MgAlIn2 [I-4m2], (001)-plane biaxial strain: +1.5%; TM; volume: 21.5 Å³/atom
rutile-type RuO2, +3% biaxial strain parallel to (110), zero out-of-plane strain; r2SCAN; density of states within about 0.2 eV of the Fermi level: 0.530 states/eV per atom; Drude plasma energy (mean over directions): 3.247 eV; resistivity times mean free path, ρλ (mean over directions): 15.09 10⁻¹⁶ Ω m²; energy relative to the unstrained cell: 40.74 meV/atom; mean in-plane stress, positive in tension: 19.38 GPa; vs experiment: unstrained RuO2 (P42/mnm): plasma energy 5.22 eV (Drude term of Drude-Lorentz fit, bulk)
Nb4VCrC2N4 [Cm]; PET-OMAD-S (machine-learned potential); volume: 10.1 Å³/atom
RbScZnBr6 [P312]; N12-SX; calculated band gap: 4.21 eV
TlIrTe2 [P-3m1]; SevenNet-0 (machine-learned potential); formation energy: -0.27 eV/atom
rock-salt MgO; HSE06+BSE; refractive index at 589 nm with excitons: 1.847; vs experiment: refractive index 1.66 (at 4300 nm, 298 K)
Ca2Rh2Zn [Immm]; r2SCAN; density of states within about 0.2 eV of the Fermi level: 0.504 states/eV per atom
TiNiSi [P63mc]; PBEsol; formation energy: -0.86 eV/atom
ordered Sn1.5Si0.5C3 [R3m]; r2SCAN; calculated band gap: 0.00 eV
Sc4InAl [P-6m2]; WC (remark: doubtful: it includes the strain energy of another functional's geometry); formation energy: -0.38 eV/atom
Hf4PdPt3Ge4 [P-43m], lattice parameters set to Ti4PdPt3Ge4 values; rSCAN; calculated smallest direct gap: 1.131 eV
Si2SnGe [Cc], -1% uniaxial strain along [001]; HSEsol (remark: without LO-TO splitting); highest zone-center phonon frequency: 506 cm-1
ordered Cs0.5Rb0.5PF4 [C2]; PBEsol; density: 3.030 g/cm³; mean distance to the nearest neighbour: 1.912 Å; lattice constant a: 11.61 Å; β of the conventional cell: 105.2 °; mean distance from the P site to its 4 nearest neighbours: 1.709 Å
TiCoSi [P4/nmm], external pressure of 5 GPa; PBEsol (remark: without LO-TO splitting); highest zone-center phonon frequency: 447 cm-1
Al4In3Ga [P4/mmm]; PET-OMat-S (machine-learned potential) (remark: doubtful: it relaxed to a cell whose proportions differ from the given one's by over 8%); shear modulus (Hill average): 6.18 GPa; Young's modulus (Hill average): 17.84 GPa; elastic constant C11: 62.97 GPa; elastic constant C12: 46.90 GPa; elastic constant C13: 45.71 GPa; elastic constant C33: 59.24 GPa
ScGe2GaSeS4 [Cm]; LDA; formation energy: -0.81 eV/atom